{"formula": "BaSiN2", "sg": "Cmce", "case": "vacancy on the silicon sublattice (V_Si), growth conditions most conducive to defect formation", "xc": "r²SCAN with HSE06 band edges", "E_f(q = +4, E_F = E_VBM) [eV]": 2.17, "E_f(q = +3, E_F = E_VBM) [eV]": 2.72, "E_f(q = +1, E_F = E_VBM) [eV]": 4.22, "E_f(q = 0, E_F = E_VBM) [eV]": 5.87, "E_f(q = -1, E_F = E_VBM) [eV]": 7.61, "E_f(q = -2, E_F = E_VBM) [eV]": 9.45}
{"formula": "AgCuAl2Te4", "sg": "I-4", "xc": "r²SCAN+rVV10", "nearest-neighbour Cu–Te distance [Å]": 2.58, "nearest-neighbour Al–Te distance [Å]": 2.62, "nearest-neighbour Ag–Te distance [Å]": 2.75}
{"formula": "CrSi", "sg": "P213", "case": "dilute B solute on Si's site", "xc": "r²SCAN", "solution energy referenced to the solute chemical potential at saturation [eV]": 1.73, "solute relaxation volume [Å³ per solute atom]": -6.2}
{"formula": "L21 Co2ZrAl(111)", "case": "terminated by half a plane of Zr over Co", "xc": "r²SCAN", "vacuum work function [eV]": 3.0}
{"formula": "Tm6CoBi2", "sg": "P-62m", "case": "(10-10) surface, ending in Tm over Bi", "xc": "r²SCAN+rVV10", "remark": "4f moments left out", "μ_loc (topmost Co atoms) [μ_B]": 0.72}
{"formula": "Mg3Se2S", "sg": "Cc", "case": "iron at the magnesium position (Fe_Mg), at (0.0, 0.24, 0.51), Wyckoff 4a", "xc": "r²SCAN+rVV10 with HSE06 band edges", "300 K emission peak width (FWHM) for capture of a CBM electron by the +1 charge state [eV]": 0.35}
{"formula": "Ba2TiS4", "sg": "Pnma", "case": "(010) surface, ending in S over Ba2TiS2, from the bulk band edges", "xc": "HSE", "E_vac − E_VBM [eV]": 6.3}
{"formula": "SrCa2SnTe4(111)", "sg": "P2/m", "case": "terminated by SrCa2SnTe4 over SrCa2SnTe4, from the bulk band edges", "xc": "HSE", "EA [eV]": 2.4}
{"formula": "Mg2V2O7 (magnesium pyrovanadate)", "sg": "C2/c", "case": "(011) facet, terminated by 2 O over O, from the bulk band edges", "xc": "HSE", "E_vac − E_VBM [eV]": 9.3}
{"formula": "hexagonal BaAl2O4", "sg": "P63", "case": "O vacancy, site 6c at 0.18 0.68 0.74", "xc": "r²SCAN with HSE06 band edges", "remark": "further charges may be stable", "PL FWHM (300 K, hole capture, initial charge 0) [eV]": 0.77}
{"formula": "ThSi", "sg": "Pnma", "case": "(100) surface, ending in Th over Si", "xc": "r²SCAN", "Δz of surface Th (positive away from the slab center) [Å]": -0.26}
{"formula": "Cs3MnO3(011)", "sg": "P-1", "case": "terminated by Cs over Cs and Cs, from the bulk band edges", "xc": "r²SCAN+U", "remark": "The ionisation energy lies outside the usual range, so it may be wrong", "E_vac − E_VBM [eV]": 1.8}
{"formula": "Ti5N2", "sg": "C2/c", "case": "(301) surface, ending in Ti over Ti3N2", "xc": "r²SCAN", "surface formation energy [J/m²]": 2.6}
{"formula": "Cu2Al2SeS3", "sg": "C2", "case": "nitrogen at the selenium position (N_Se), growth conditions most conducive to defect formation", "xc": "r²SCAN with HSE06 band edges", "remark": "further charges may be stable", "E_f(q = 0, E_F = E_VBM) [eV]": 2.19, "E_f(q = -1, E_F = E_VBM) [eV]": 2.87}
{"formula": "C26H22Bi2Br6S4(-113)", "sg": "P-1", "case": "terminated by H over H2S, from the bulk band edges", "xc": "HSE", "EA [eV]": 3.5}
{"formula": "scheelite-type CaZnF4", "case": "lanthanum at the calcium position (La_Ca), growth conditions most conducive to defect formation", "xc": "r²SCAN with HSE06 band edges", "remark": "further charges may be stable", "E_f(q = +1, E_F = E_VBM) [eV]": -4.94}
{"formula": "diamond cubic Si", "sg": "Fd-3m", "case": "B on Si's site next to Zn on Si's site", "xc": "HSE", "binding energy (B_Si (q = -1) + Zn_Si (q = +1) ⇌ (B_Si-Zn_Si) (q = 0), positive = bound) [eV]": 0.47, "binding energy (B_Si (q = -1) + Zn_Si (q = 0) ⇌ (B_Si-Zn_Si) (q = -1), positive = bound) [eV]": 0.25, "binding energy (B_Si (q = -1) + Zn_Si (q = -1) ⇌ (B_Si-Zn_Si) (q = -2), positive = bound) [eV]": -0.25}
{"formula": "BaSi2P2", "sg": "P4_2mc", "case": "oxygen at the phosphorus position (O_P)", "xc": "r²SCAN with HSE06 band edges", "(+/-) CTL above the VBM [eV]": 1.08, "(+/-) CTL below the CBM [eV]": 0.26}
{"formula": "Ca3InP3", "sg": "Pnma", "case": "indium antisite on the phosphorus site (In_P), 4c site (0.05, 0.25, 0.37)", "xc": "r²SCAN with HSE06 band edges", "no-phonon line energy for electron trapping by the defect in charge state 0 [eV]": 1.01, "Franck–Condon relaxation energy on electron trapping by the 0 charge state [eV]": 0.29, "mean energy of the phonons coupled to electron capture by a center of charge 0 [meV]": 26, "lower-bound estimate of the Huang–Rhys parameter S for electron trapping in charge state 0": 11.4, "classical barrier for nonradiative electron capture in the 0 charge state [eV]": 0.44, "peak emission energy E_em for electron capture at charge 0 (if radiative) [eV]": 0.72}
{"formula": "La2OI3", "sg": "C2/m", "xc": "r²SCAN+rVV10", "monolayer electron affinity χ [eV]": 3.24, "out-of-plane distance between a layer's outermost nuclei [Å]": 6.52, "layer-to-layer distance in the crystal [Å]": 8.89, "shortest distance between atoms in adjacent layers [Å]": 3.94}
{"formula": "SrCaTi2O6(210)", "sg": "Pmc2_1", "case": "terminated by O over O and O, from the bulk band edges", "xc": "HSE", "EA [eV]": 3.6}
{"formula": "Cs3AlAs2(001)", "sg": "P2_1/c", "case": "terminated by Cs over Cs and As, from the bulk band edges", "xc": "r²SCAN+rVV10", "EA [eV]": 0.9}
{"formula": "Ta2PtS5", "sg": "Cmcm", "xc": "r²SCAN+rVV10", "layer-to-layer distance in the crystal [Å]": 6.21, "shortest distance between atoms in adjacent layers [Å]": 3.54}
{"formula": "InOAt", "sg": "Pmmn", "xc": "r²SCAN+rVV10", "monolayer electron affinity χ [eV]": 4.23, "out-of-plane distance between a layer's outermost nuclei [Å]": 6.40, "lattice strain on going from bulk to free-standing monolayer [%]": 0.0, "layer-to-layer distance in the crystal [Å]": 9.60, "shortest distance between atoms in adjacent layers [Å]": 4.25}